Simulation summary

Calculations on a magnesium substitutional on gallium (Mg(Ga)) in beta-Ga2O3 (space group C2/m) (4i Wyckoff site with reduced coordinates (0.34, 0, 0.19)) with r2SCAN with HSE06 band edges (remark: further charges may be stable) yield a 0–0 transition energy for electron capture starting from charge state 0 of 2.90 eV, a Franck–Condon shift for electron capture at charge 0 of 1.11 eV, a ⟨ħω⟩ (e⁻ capture, initial q = 0) of 55 meV, a Huang–Rhys factor S (lower bound, electron capture, q = 0) of 20.3, a classical nonradiative multiphonon (NMP) barrier for electron capture in charge state 0 of 0.72 eV and a luminescence band maximum for radiative capture of an electron by the defect with charge 0 of 1.79 eV.